{"compound": "RuI3", "space_group": "P-31m", "method": "PBEsol+DMFT", "largest lasting moment of a d shell in the paramagnet [μB]": 0.596, "largest instantaneous moment of a d shell [μB]": 1.470}